Compound; System; Theory; Remark; Shortest Ru–H bond length [Å]; Maximum Ru–H bond length [Å]; Shortest Ru-Ru bond distance [Å]; Longest Ru–Ru bond length [Å]
bare Ru(0001); "surface Ru atom (bonded to 2 H and 9 Ru; level with the adsorbate-free surface's top heavy atom) beside reacted SiH3(NEt2) (split into C4H10NSi (on Ru) and 3 × H (on Ru)), coverage 0.99 per nm²"; r2SCAN+rVV10; other products may be lower; 1.90; 1.92; 2.59; 2.81